With HSE06 ΔSCF on r2SCAN+rVV10 geometries, we obtain for a Cl atom (bonded to Hf) of intact adsorbed HfCl4 on bare amorphous InGaZnO4 (coverage 0.86 per nm²) (remark: not checked against measurements; one small patch, and a learned potential made the glass) a Cl 2p3/2 binding energy shift relative to Cl bonded to Hf in gas-phase HfCl$_{4}$ of -1.84 eV.